## Ba3Au2In3 [Cmcm]
DFT-r2SCAN results
electric field gradient Vzz at Au: 23.9 ×10²¹ V/m²
EFG asymmetry parameter η at the Au site: 0.50
unsigned quadrupole coupling constant (QCC) of Au: 316 MHz
highest NQR transition frequency for Au: 164 MHz

## Co(VO)2(PO4)2·4H2O [P-1], T/K = 300
r2SCAN+U results
κL,a: 4.2 W m⁻¹ K⁻¹
κL,b: 4.1 W m⁻¹ K⁻¹

## Fe1 Ni2 [Cmcm]
r2SCAN with spin–orbit coupling results
orbital magnetic moment of iron with spins along the a axis: 0.056 Bohr magnetons
μ_orb of Fe (spins ∥ c): 0.054 Bohr magnetons

## Be1 Hg1 Te2 [I-42d]
r2SCAN+rVV10 results
electric field gradient Vzz at Hg: 7.52 ×10²¹ V/m²
EFG asymmetry parameter η at the Hg site: 0.00
unsigned quadrupole coupling constant (QCC) of Hg: 70.4 MHz
highest NQR transition frequency for Hg: 35.2 MHz
electric field gradient Vzz at Be: -0.039 ×10²¹ V/m²

## 6H-cadmium iodide [P3m1], holes
r2SCAN with spin–orbit coupling results
Seebeck coefficient at 300 K and a carrier concentration of 1e+18 cm⁻³: 536 μV/K
Seebeck coefficient at 300 K and a carrier concentration of 1e+19 cm⁻³: 345 μV/K
Seebeck coefficient at 300 K and a carrier concentration of 1e+20 cm⁻³: 195 μV/K
Seebeck coefficient at 300 K and a carrier concentration of 1e+21 cm⁻³: 84 μV/K

## In1 Na1 Pb1 [P4/nmm]
DFT-r2SCAN results
D(EF) with spin-orbit interaction: 0.10 per eV per atom

## kesterite copper zinc germanium sulfide [I-4]
DFT-r2SCAN results
hole polaron effective mass: 0.91 m_0

## Ba2 Bi1 Ca2 O1 Sb1 [I4mm]
r2SCAN+rVV10 and r2SCAN results
hole polaron effective mass: 0.29 m_0

## La4 O8 Si1 [Pnma], vacant O site, 8d: 0.0, 0.51, 0.26
r2SCAN with HSE06 band edges results
(-2/-1) double acceptor level below the conduction band: 0.41 eV

## CuNb13O33 [C2/m], interstitial Nb, in the growth that favours it most
r2SCAN with HSE06 band edges results
remark: further charges may be stable; By its imaginary polar vibration the perfect crystal would distort at 0 K, and these numbers are for the undistorted form
defect formation enthalpy with the Fermi energy at midgap: 1.26 eV

## Ni1 Pd14 Pt1 [Amm2]
r2SCAN with spin–orbit coupling results
anisotropy constant K: 0.089 MJ/m³
E_MCA: 0.13 meV per magnetic atom

## rock-salt protactinium nitride (110) on a hexagonal palladium silicide (10-10) substrate
r2SCAN+rVV10 results
work of interfacial separation: 2.51 J m⁻²
shortest film–substrate distance: 2.29 Å
Φ(film) − Φ(substrate): -1.87 eV

## As2 O1 Sr4 [I4/mmm], F substitutional on O, in the growth regime where the defect forms most readily
r2SCAN+rVV10 with HSE06 band edges results
remark: further charges may be stable
defect formation enthalpy with the Fermi energy at midgap: -0.31 eV

## Ce2 Rb1 Se6 [Immm]
r2SCAN+rVV10 results
density of states at the Fermi energy: 0.70 per eV per atom

## amorphous Zr59B23Al18
DFT-r2SCAN results
remark: a learned potential made the glass; the density missed its lab check
mean coordination by solid-angle shells: 11.597
mean bond length by solid-angle shells: 2.929 Å

## ZnS (zinc sulfide) [P3m1], holes
r2SCAN with spin–orbit coupling results
Seebeck coefficient at 300 K and a carrier concentration of 1e+18 cm⁻³: 565 μV/K
Seebeck coefficient at 300 K and a carrier concentration of 1e+19 cm⁻³: 369 μV/K
Seebeck coefficient at 300 K and a carrier concentration of 1e+20 cm⁻³: 191 μV/K
Seebeck coefficient at 300 K and a carrier concentration of 1e+21 cm⁻³: 65 μV/K

## naldrettite (Pd2Sb), electron transport
HSE06 with spin–orbit coupling results
Seebeck coefficient at 600 K and a carrier concentration of 1e+18 cm⁻³: -1 μV/K
Seebeck coefficient at 600 K and a carrier concentration of 1e+19 cm⁻³: -1 μV/K
Seebeck coefficient at 600 K and a carrier concentration of 1e+20 cm⁻³: -1 μV/K
Seebeck coefficient at 600 K and a carrier concentration of 1e+21 cm⁻³: 1 μV/K

## Be1 Na1 S3 V1 [Cmcm]
r2SCAN shifted to the HSE06 gap results
absorption coefficient at 589 nm from direct transitions: 18 per μm

## Cu1 Fe1 Ga2 Ir4 [P4/mmm], iridium-193 Mössbauer spectra
DFT-r2SCAN results
ΔEQ(Ir): 0.41 mm/s
electric field gradient Vzz at Ir: 2.59 ×10²¹ V/m²
EFG asymmetry parameter η at the Ir site: 0.39

## Au1 Mn1 Pd4 [C2/m]
r2SCAN with spin–orbit coupling results
manganese orbital moment m_orb for the [−0.54 0 1] spin direction: 0.015 Bohr magnetons
orbital moment μL of Mn for b-axis magnetisation: 0.015 Bohr magnetons

## Au1 Ba1 Gd1 Se3 [Cmcm], gold-197 Mössbauer spectra
r2SCAN+rVV10 results
ΔEQ(Au): -1.00 mm/s
electric field gradient Vzz at Au: -8.43 ×10²¹ V/m²
EFG asymmetry parameter η at the Au site: 0.87

## Co1 Nb1 [Cmcm]
r2SCAN with spin–orbit coupling results
orbital magnetic moment of cobalt with spins along the a axis: 0.040 Bohr magnetons
μ_orb of Nb (spins ∥ c): 0.012 Bohr magnetons

## Ba1 O6 Pd1 Te1 [P312], La substitutional on Ba, assuming phase equilibrium with the bulk decomposition products
r2SCAN with HSE06 band edges results
remark: further charges may be stable
defect formation enthalpy with the Fermi energy at midgap: 0.19 eV

## Cd2Re2O7 [Fd-3m]
optB88-vdW results
spin magnetic moment μS on the rhenium atom: 0.00 Bohr magnetons